crystal, space group, system, method, remark, result
SrTiPt2Al, I-4m2, -, MACE-MPA-0 (machine-learned potential), -, lowest optical phonon at the zone centre (negative if imaginary) 89.09 cm⁻¹
rhombohedral Al5As2Sb3, "R-3m, no. 166", (11-20)-plane biaxial strain: -3%, PET-OMAD-S (machine-learned potential), -, lowest optical phonon at the zone centre (negative if imaginary) 52.73 cm⁻¹
tetragonal In5As4Sb, "I-4m2, no. 119", "ε_[001] = +1.6%, uniaxial", SOGGA, -, lowest optical phonon at the zone centre (negative if imaginary) 33.93 cm⁻¹
cubic MnAu2Ga, "Fm-3m, no. 225", "ε_[110] = +2.4%, uniaxial", DFT (PBEsol), -, lowest optical phonon at the zone centre (negative if imaginary) 77.73 cm⁻¹
tetragonal LaNi4Zn2, "I4/mmm, no. 139", -, DFT (PBEsol), -, lowest optical phonon at the zone centre (negative if imaginary) 94.31 cm⁻¹; resistivity from phonons at 300 K (in the basal plane) 21.02 μΩ cm; resistivity from phonons at 300 K (along c) 49.41 μΩ cm; electron-phonon coupling constant λ 0.300; electrons' mean free path at 300 K 5.489 nm
trigonal In4Ga2Sb3As3, "P3m1, no. 156", -, DFT (r2SCAN), "metallic, and in good metals electrons carry most of the heat; the lattice part leaves out scattering by electrons, so may be too high", lowest optical phonon at the zone centre (negative if imaginary) 26.03 cm⁻¹; mean lattice thermal conductivity at 300 K 9.957 W/(m K); lattice thermal conductivity across the c axis at 300 K 10.59 W/(m K); mean lattice thermal conductivity at 300 K with a single isotope of each element 10.02 W/(m K)
orthorhombic CoPtB2, "Amm2, no. 38", cell parameters taken from CoNiB2, DFT (PBEsol), -, lowest optical phonon at the zone centre (negative if imaginary) 257.6 cm⁻¹
hexagonal LiAgRuH6, "P-6m2, no. 187", -, PET-OMat-S (machine-learned potential), -, lowest optical phonon at the zone centre (negative if imaginary) -293.0 cm⁻¹